Simulation summary

We ran PBEsol on VNbC$_{2}$ (P-6m2, hexagonal) and found that its ρ$_{calc}$ is 5.938 g/cc, its average nearest-neighbor distance ⟨d$_{NN}$⟩ is 2.066 Å, its a-axis length is 3.578 Å, its cell parameter along the c axis is 4.233 Å and its mean bond length between the V site and its 4 nearest neighbours is 2.079 Å.
We ran PBEsol on GaLiS$_{2}$ (I-42d, tetragonal) and found that its ρ$_{calc}$ is 2.967 g/cc, its average nearest-neighbor distance ⟨d$_{NN}$⟩ is 2.312 Å, its a-axis length is 5.554 Å, its cell parameter along the c axis is 10.22 Å and its mean bond length between the S site and its 4 nearest neighbours is 2.344 Å. In experiments on GaLiS2 (Pna21), the density is 2.94 g/cm³ (calculated X-ray density).
We ran PBEsol on Ni$_{2}$Si (I4/mmm, tetragonal) and found that its ρ$_{calc}$ is 6.667 g/cc, its average nearest-neighbor distance ⟨d$_{NN}$⟩ is 2.277 Å, its a-axis length is 3.624 Å, its cell parameter along the c axis is 5.517 Å and its mean bond length between the Ni site and its 10 nearest neighbours is 2.488 Å. When Ni2Si (orthorhombic, Pnma) is measured, the density is 7.23 g/cm³.
When ordered Al$_{0.25}$In$_{0.75}$Sb (P-43m, cubic) is calculated with PBEsol, the ρ$_{calc}$ is 5.371 g/cc, the average nearest-neighbor distance ⟨d$_{NN}$⟩ is 2.738 Å, the a-axis length is 6.426 Å, the mean Al–neighbor distance (4 nearest neighbors) is 2.692 Å and the mean In–neighbor distance (4 nearest neighbors) is 2.814 Å.
We ran r²SCAN on PtRuZrSi$_{2}$ (I-4m2, tetragonal) and found that its ρ$_{calc}$ is 9.458 g/cc, its average nearest-neighbor distance ⟨d$_{NN}$⟩ is 2.481 Å, its a-axis length is 3.960 Å, its cell parameter along the c axis is 9.931 Å and its mean bond length between the Pt site and its 4 nearest neighbours is 2.386 Å.
When AlGa$_{2}$P$_{2}$Sb (Cm, monoclinic) is calculated with PBEsol, the ρ$_{calc}$ is 4.260 g/cc, the average nearest-neighbor distance ⟨d$_{NN}$⟩ is 2.401 Å, the a-axis length is 13.28 Å, the unit-cell parameter b is 4.008 Å, the cell parameter along the c axis is 5.666 Å and the angle between the a and c axes of the conventional cell is 115.2 degrees.
We ran PBEsol on K (Im-3m) (+1% uniaxial strain along [110]) and found that its ρ$_{calc}$ is 0.919 g/cc, its average nearest-neighbor distance ⟨d$_{NN}$⟩ is 4.502 Å, its shortest bond length from K to its first coordination sphere is 4.502 Å, its distance from potassium to the furthest atom in its first coordination sphere is 4.523 Å and its average lateral strain is -0.715 %. When unstrained K (Im-3m) is measured, the density is 860 kg/m³ (at STP).
When ordered Hg$_{0.5}$Mg$_{0.5}$S (R3m, rhombohedral) is calculated with PBEsol, the ρ$_{calc}$ is 5.008 g/cc, the average nearest-neighbor distance ⟨d$_{NN}$⟩ is 2.474 Å, the a-axis length is 4.097 Å, the cell parameter along the c axis is 19.78 Å and the mean bond length between the Mg site and its 4 nearest neighbours is 2.460 Å.
We ran PBEsol on ordered Mg$_{0.5}$Cd$_{0.5}$Se (R3m, rhombohedral) and found that its ρ$_{calc}$ is 4.502 g/cc, its average nearest-neighbor distance ⟨d$_{NN}$⟩ is 2.588 Å, its a-axis length is 4.259 Å, its cell parameter along the c axis is 20.76 Å and its mean bond length between the Cd site and its 4 nearest neighbours is 2.631 Å.
We ran PBEsol on hcp Sn (P63/mmc) and found that its ρ$_{calc}$ is 7.507 g/cc, its average nearest-neighbor distance ⟨d$_{NN}$⟩ is 3.301 Å, its a-axis length is 3.372 Å, its cell parameter along the c axis is 5.332 Å and its minimum pair distance r$_{min}$ around Sn sites is 3.301 Å. Measurements on Sn (β (white), I41/amd) find a density of 7290 kg/m³ (293 K).
We ran PBEsol on AlBPSb (P3m1, trigonal) and found that its ρ$_{calc}$ is 4.107 g/cc, its average nearest-neighbor distance ⟨d$_{NN}$⟩ is 2.153 Å, its a-axis length is 3.748 Å, its cell parameter along the c axis is 6.333 Å and its mean bond length between the Al site and its 3 nearest neighbours is 2.336 Å.
When Bi$_{2}$Mg$_{2}$Sr (P-3m1, trigonal) is calculated with PBEsol, the ρ$_{calc}$ is 5.867 g/cc, the average nearest-neighbor distance ⟨d$_{NN}$⟩ is 3.026 Å, the a-axis length is 4.792 Å, the cell parameter along the c axis is 7.889 Å and the mean bond length between the Sr site and its 6 nearest neighbours is 3.400 Å.
We ran PBEsol on B1 ZnO and found that its ρ$_{calc}$ is 6.923 g/cc, its average nearest-neighbor distance ⟨d$_{NN}$⟩ is 2.137 Å, its a-axis length is 4.274 Å and its mean bond length between the Zn site and its 6 nearest neighbours is 2.137 Å. As measured, it has a density of 6.91 g/cm³ (rock salt) and a = 4.27 Å (rock salt, 298 K, high-pressure phase, extrapolated to zero pressure, high-pressure X-ray diffraction).
When TiCl$_{2}$ (Fm-3m, cubic) is calculated with PBEsol, the ρ$_{calc}$ is 3.445 g/cc, the average nearest-neighbor distance ⟨d$_{NN}$⟩ is 2.649 Å, the a-axis length is 6.118 Å and the mean bond length between the Cl site and its 10 nearest neighbours is 2.895 Å. As measured, TiCl2 (C6, P-3m1) has a density of 3.13 g/cm³.
We ran PBEsol on WP (P-6m2, hexagonal) and found that its ρ$_{calc}$ is 12.51 g/cc, its average nearest-neighbor distance ⟨d$_{NN}$⟩ is 2.446 Å, its a-axis length is 3.211 Å, its cell parameter along the c axis is 3.193 Å and its mean bond length between the W site and its 6 nearest neighbours is 2.446 Å. In experiments on WP (MnP type, Pnma), the density is 12.06 g/cm³ (direct density measurement).
When cubic WMgPb$_{2}$O$_{6}$ is calculated with r²SCAN, the ρ$_{calc}$ is 9.407 g/cc, the average nearest-neighbor distance ⟨d$_{NN}$⟩ is 2.119 Å, the a-axis length is 7.976 Å and the mean bond length between the Pb site and its 12 nearest neighbours is 2.821 Å. Experiment gives WMgPb2O6 (C2221) a density of 9190 kg/m³.